First-principles data

Task: estimate the SG4 result for TaAl [P-6m2].
Answer: cell volume per atom 16.9 Å^3/atom

Task: estimate the r2SCAN+D3(BJ)-ATM result for tetragonal ZrCdK2O4 [I-4, #82].
Answer: cell volume per atom 18.2 Å^3/atom